r2SCAN with spin–orbit coupling gives As6Pt4Sr [C2/c] (remark: The undoped crystal's own electrons and holes change the coefficient by 10 μV/K or more up to 10¹⁹ per cm³ at 600 K and up to 10²⁰ at 900 K, and the second set's often at heavier doping and lower temperature too. Those values, of which some even have their sign reversed, hang on the gap, and on giving electrons and holes the same relaxation time. r2SCAN usually makes a gap too narrow. HSE06 gives these bands a gap of 0.49 eV) a ratio of electrical conductivity to relaxation time along the highest-conductivity axis at 300 K without doping of 0.0059 ×10¹⁸ per Ω m s, a ratio of electrical conductivity to relaxation time along the highest-conductivity axis at 600 K without doping of 0.40 ×10¹⁸ per Ω m s, a ratio of electrical conductivity to relaxation time along the highest-conductivity axis at 900 K without doping of 2.1 ×10¹⁸ per Ω m s, a second-highest principal conductivity over scattering time at 300 K without doping of 0.0046 ×10¹⁸ per Ω m s, a second-highest principal conductivity over scattering time at 600 K without doping of 0.33 ×10¹⁸ per Ω m s and a second-highest principal conductivity over scattering time at 900 K without doping of 1.7 ×10¹⁸ per Ω m s. r2SCAN with spin–orbit coupling predicts that mobile holes (h⁺) in O5SSn [C2/c] (remark: The holes are so heavy that they may hop rather than move in bands, which the calculation assumes) has a (PF/τ)_max (300 K) of 14 ×10¹⁰ W/(m K² s), a (PF/τ)_max (600 K) of 14 ×10¹⁰ W/(m K² s) and a (PF/τ)_max (900 K) of 13 ×10¹⁰ W/(m K² s). r2SCAN and r2SCAN+rVV10 gives AlGa3Se4 [P63mc] a static relative permittivity of 8.6. r2SCAN+rVV10 gives BiTe3Y [R3m] (T = 300 K) a lattice contribution to the thermal conductivity parallel to a of 2.9 W/(m·K), a b-axis lattice thermal conductivity of 2.9 W/(m·K) and a κL,c of 0.94 W/(m·K). r2SCAN meta-GGA predicts that β-OPPrZn [R-3m] (T = 300 K) has a lattice contribution to the thermal conductivity parallel to a of 12 W/(m·K), a b-axis lattice thermal conductivity of 12 W/(m·K) and a κL,c of 6.3 W/(m·K). r2SCAN with spin–orbit coupling gives AlBiS5Sr2 [Cmc21] a ni at 900 K of 1.9e+15 cm^-3. r2SCAN+U predicts that CrInMgO4 [P4122] (T = 300 K) has a wavenumber below which modes carry 50% of the heat in a polycrystal with 100 nm grains of 84 1/cm and a wavenumber below which modes carry 90% of the heat in a polycrystal with 100 nm grains of 221 1/cm. r2SCAN and HSE06 gives type-d CuF3K a frequency of the most intense IR-active phonon of 493 1/cm, an integrated molar absorption coefficient of the strongest IR band of 329 km/mol, an IR intensity summed over all modes of 984 km/mol and a wavenumber of the highest-lying longitudinal polar phonon of 565 1/cm.